Q: What does DFT (PBE) give for tetragonal HfZr2N3 (I4/mmm)?
A: The cell parameter a is 3.235 Å, the length of lattice vector c is 13.74 Å, the ρ is 9.308 g/cc, the mean nearest-neighbour (NN) spacing is 2.260 Å and the separation of the closest pair of atoms is 2.232 Å.

Q: What does r2SCAN meta-GGA give for Zr2TaNbN4 (Pmm2)?
A: The cell parameter a is 3.065 Å, the lattice constant b is 5.533 Å and the length of lattice vector c is 5.331 Å.

Q: What does DFT (PBE) give for the point defect Rh_Ru in marcasite-type RuAs2 (1/8 substitution)?
A: The cell parameter a is 5.488 Å, the lattice constant b is 6.237 Å, the length of lattice vector c is 3.021 Å, the avg. dopant–NN distance (6 neighbors) is 2.503 Å and the relative change in volume per atom is 0.393 %.

Q: What does PBE+D3(BJ) give for Cl substituting for O in HgO (P3221) (under -0.75% of biaxial strain in the (0001) plane, 1 in 12)?
A: The cell parameter a is 3.622 Å, the length of lattice vector c is 9.043 Å, the avg. dopant–NN distance (2 neighbors) is 2.535 Å and the relative change in volume per atom is 1.999 %.